Calculated properties

According to r2SCAN+rVV10 on rescaled PBEsol geometries, atomic F_ads on the (110) face of NiAl (nickel monoaluminide) (space group Pm-3m) ((5 4 -1) vicinal without reconstruction, 10.5 Å wide terraces separated by steps running along [1-11], step-bound F with 1-fold coordination to edge Al, F–F spacing 9.9 Å along the step) (remark: not checked against measurements) has a relative energy ΔE with respect to the most favorable terrace site of -0.66 eV.
According to RPBE on rescaled PBEsol geometries, atomic O_ads on the (110) face of RuAl (ruthenium aluminide) (space group Pm-3m) ((5 4 -1) stepped surface, unreconstructed, step direction [1-11], terrace width 10.9 Å, one O every 10.3 Å along the step, O at the step bonding to 1 Al and 1 Ru edge atoms) (remark: not checked against measurements) has a relative energy ΔE with respect to the most favorable terrace site of -0.15 eV.